First-principles data

1. triclinic ordered TiGe₀.₁₂₅Si₀.₈₇₅(11-1) surface in P-1: r2SCAN meta-GGA surface energy 1.9 J/m²